PBE0-D3(BJ)/SMD//B3LYP-D4 gives the aqueous reaction of OH⁻ and N(CH₃)₄⁺ with Si(NH₂)₃-N(SiH₃)₂ (a model cluster for Si3N4) that breaks the Si–N bond (3 further explicit waters, etchant at 1 mol/L, its parts already together, associative path) (remark: this method missed its lab check; ωB97M-V's Si-N barriers are far below those from measured etch rates) an activation free energy at 25 °C (largest rise from the reactants or any earlier minimum) of 54.8 kJ/mol and a common logarithm of the transition-state theory (TST) rate per bond per second with 1 molar pre-associated etchant at 25 °C of 3.2. PBE0-D3(BJ)//ωB97X-D3(BJ) gives the reaction of MoO₂I₂ with N₂H₄ to form MoO₂(NH₂NH)I and HI in the gas phase (remark: the same calculation in ωB97M-V missed its lab check on transition metals' reaction enthalpies) a ΔH_rxn at 298 K of 17.8 kJ/mol. HSE06 predicts that Si_C in 4H-SiC (P6₃mc) (4H polytype, charge +1, spin 1/2, on the quasi-cubic site of C, about C1 symmetry, nucleus: Si with 4 C at 1.88 to 1.90 Å, 4.78 Å from the atom with the most spin) (remark: rough, as it's sensitive to the k-mesh; the isotropic part lacks core polarization) has a smallest-magnitude principal value of the ²⁹Si hyperfine tensor of 2.62 MHz, a median-magnitude eigenvalue of A(²⁹Si) of 13.5 MHz and a ²⁹Si HF tensor principal value Aii (largest in magnitude) of 14.1 MHz. PBEsol gives tetragonal (P42/nmc) Hf₀.₅Zr₀.₅O₂ with uncompensated O vacancies on 3.12% of the O sites (stress-free, one quasi-random Hf16Zr16O62 cell) (remark: not checked against measurements) a theoretical energy gap (counting any defect levels) of 1.0 eV. BEEF-vdW on rev-vdW-DF2 geometries predicts that an ordered monolayer of the carboxylic acid C12H24O2 (R-COOH → RCOO* + ½ H2, R = undecyl) on (0001) face of bare ruthenium (3.97 molecules per nm², 1 per cell) (remark: not checked against measurements) has a reaction energy per molecule relative to the uncoated surface and gas-phase molecules (negative = favorable) of -1.63 eV and a work function of the unfunctionalized surface of 5.23 eV. HSE06 predicts that N on O's site in amorphous In-Ga-Zn oxide (In:Ga:Zn = 1:4:1) (at an O site originally bonded to Ga at 1.81 Å, Ga at 1.93 Å, Ga at 1.94 Å, Fermi level at the conduction band minimum, against ½N2 and ½O2) (remark: a learned potential made the glass; not checked against measurements, and a related check on crystals missed; one site in one model) has an energy required to form the defect in charge state +1 of 5.74 eV. DD-r2SCAN predicts that Mg on Ge's site in diamond-cubic Ge (Fd-3m) (in its lowest form at each charge) has an elastic dipole P at charge -2, Fermi level at the valence band maximum, with Pij = P δij (positive for expansion of the host) of 5.6 eV. PBEsol gives randomly placed interstitial C atoms in W (Im3̄m) (3.0 per 100 lattice sites) a crystal density of 19.4 g/cc and a volume change relative to the perfect crystal with the same number of lattice sites (uncertainty at least 0.5 percentage points) of 1.6 %. HSE06 on r2SCAN+rVV10 geometries gives the non-polar Pbcn phase of ZrO₂ with 12.5% of the cations replaced by Sc and 12.5% by Ta (stress-free, one quasi-random Zr24Sc4Ta4O64 cell) (remark: not checked against measurements) a highest occupied state relative to that of the ferroelectric Pca2_1 phase (anion alignment) of -0.35 eV and a ΔE_CBM vs polar Pca21 phase (anion alignment) of 0.22 eV. r2SCAN predicts that a Zn atom (bonded to 4 O; 2.86 Å from the defect) at an O vacancy (charge +2; the missing O was bonded to 1 Ga and 2 Zn; nearest metals Ga at 1.9 Å, Zn at 2.9 Å, Ga at 2.9 Å, Zn at 3.0 Å and Zn at 3.1 Å) in amorphous Ga-Zn oxide (Ga:Zn = 2:1) (remark: such values missed their lab check; a learned potential made the glass) has a zinc-67 quadrupolar coupling C_Q of -28.0 MHz and a ηQ of 0.73. r2SCAN+rVV10//rev-vdW-DF2 predicts that *MoF₆ → *MoF₅ + *F over Mo(110) (remark: this method puts whole depositions too far uphill; an adsorbed state has a lower form, perhaps behind a barrier) has a surface reaction energy ΔE, each adsorbate in its own cell of -1.93 eV. PBEsol predicts that tetragonal (P42/nmc) Hf₀.₅Zr₀.₅O₂:Ba with Ba at a cation-site fraction of 3.12% and compensating V_O at an O-site fraction of 1.56% (clamped to the polar phase's (001) plane at -1% biaxial strain, in its own lowest orientation, one quasi-random Zr16Hf15BaO63 cell) (remark: the same calculation in r2SCAN+rVV10 missed its lab check; the tetragonal cell is distorted, and is tetragonal only on average) has a direction-averaged clamped-strain static permittivity of 34.0, a zero-frequency out-of-plane permittivity, strain-clamped, with in-plane fourfold axis of 34.5, a minimum principal static dielectric constant (clamped, constant strain) of 31.6, an intermediate principal component of the static permittivity tensor (clamped) of 33.4 and a maximum principal value of the clamped static dielectric tensor (constant strain) of 37.0. PBEsol gives S substituting for Ni at the Σ5 (210)[001] symmetric tilt grain boundary in fluorite NiSi₂ (one solute atom per 1.30 nm²) (remark: not checked against measurements; the cut leaves faces that lie above the crystal's plain ones) a Δ(2γ_int) per solute atom in the Rice-Wang model, solute in the as-cleaved position (negative = embrittling) of -1.34 eV. r2SCAN-D4/SMD//B3LYP-D4 predicts that the aqueous cleavage of the Si-O bond of SiF3-OSO2OH (a cluster model of SiO2 in sulfuric acid) by HF (3 further explicit waters, etchant at 1 mol/L, associative path) (remark: this method missed its lab check) has an activation free energy at 25 °C (largest rise from the reactants or any earlier minimum) of 17.4 kJ/mol and a log10 of the pseudo-first-order Eyring rate constant per bond in s⁻¹ at 25 °C and 1 mol/L etchant of 9.7. r2SCAN on r2SCAN+rVV10 geometries gives a free-standing (01-11) film of 6 cation layers cut from hexagonal (P-3m1) La2O3 (indexed on a 3.9 × 3.9 × 6.1 Å cell, 2×1 cell, with 3 × (O replaced by NH) on each face per 55 Å² cell) (remark: not checked against measurements; sensitive to the arrangement of H) a magnitude of the vacuum-level offset between the two faces of 0.00 eV. ωB97X-D3(BJ) gives gaseous V(OH)⁻ (quartet, anion of: hydroxovanadium) a ZPE of 0.309 eV. optB88-vdW//r2SCAN+rVV10 predicts that bis(ethylcyclopentadienyl)ruthenium adsorbed on a full inhibitor layer of acetic acid (bound by AcOH + OH* → C2H3O2* + H2O; 5.7 per nm²), less one molecule per cell, on native oxide of Co metal (wurtzite CoO(0001) model, 5.7 bridging OH groups per nm²) (1.40 nm² cell) (remark: not checked against measurements; this method nearly closes the oxide's gap) has a molecular adsorption energy, E(surface + molecule) − E(surface) − E(molecule) of -1.00 eV. B2GP-PLYP-D3(BJ)//ωB97X-D3(BJ) gives the dissociation of gaseous SnF₃(NH₂) into SnF₃ and NH₂ (remark: not checked against measurements) a bond dissociation energy (BDE) at 0 K of 3.09 eV. r2SCAN-D4/SMD//B3LYP-D4 with no outer waters and a literature proton hydration energy gives the loss of H⁺ from C₃H₇NO₂ to give C₃H₆NO₂⁻ in water (ligand, in any protonation state: β-alaninate) (remark: the same calculation in ωB97M-V/SMD missed its lab check; the method's mean absolute error on like measurements is 3.4 log units) a −log₁₀ Ka (T = 25 °C) of 12.7. r2SCAN+rVV10 gives XeF2 adsorbed on β-Si3N4(0001) with 6.0 F and 6.0 NH per nm² (coverage 0.67 per nm², intact) (remark: at best metastable, as a reacted form is lower in r2SCAN+rVV10) a surface deformation energy of 0.04 eV, an E(adsorbate in adsorbed geometry) − E(relaxed free adsorbate) of 0.01 eV, an interaction energy (E_int) of the distorted fragments, adsorbate and surface of -0.51 eV, a ΔEc,nl on adsorption (nonlocal dispersion term) of -0.19 eV, a zero-point energy change upon adsorption (ΔZPE) of 0.01 eV and a harmonic wavenumber of the highest-frequency adsorbate mode of 549 1/cm. B2GP-PLYP-D3(BJ)//ωB97X-D3(BJ) gives the gas-phase dissociative ionization e⁻ + InMe(NHMe) → InMe + NHMe⁺ (rearranged) + 2 e⁻ (remark: not checked against measurements) a thermochemical threshold Eth(0 K) of 7.25 eV. ωB97M-V//ωB97X-D3(BJ) gives gaseous Si(CH2Ph)(OMe)3 (name: (benzyl)trimethoxysilane) an E(cation, optimized) − E(cation, neutral geometry) of -0.51 eV. rev-vdW-DF2 predicts that the reaction Rh(C2H4)2Cp(g) + 5/4 chd(g) → Rh(s) + 25/12 C6H6(g) + 2 C2H4(g) + 5/4 H2(g) (chd: 1,3-cyclohexadiene) (remark: this method missed its lab check, putting depositions too far uphill) has a ΔE_rxn (electronic) of -0.62 eV, a ΔrG at 200 °C, pi = 1 bar for every gas of -2.91 eV, a ΔrG at 300 °C, pi = 1 bar for every gas of -3.32 eV and a ΔrG at 400 °C, pi = 1 bar for every gas of -3.72 eV. r2SCAN-D4//PBE0-D3(BJ) predicts that the gas-phase reaction Sn(NMe2)4 + H2O → Sn(NMe2)3(OH) + HNMe2 (remark: not checked against measurements; the reactants first form a complex; the barrier from the reactants' complex may be much higher) has a Δ‡H (one step, 298 K, from separated reactants) of -20.3 kJ/mol.